Cl$_5$ORb$_2$W (space group I4mm) was studied in MACE-MPA-0 (machine-learned potential) (remark: without LO-TO splitting), where its top zone-centre optical mode equals 855 cm^-1.
Within DD-r2SCANH, rhombohedral KNbO$_3$ is found to have a computed min. direct gap of 5.161 eV.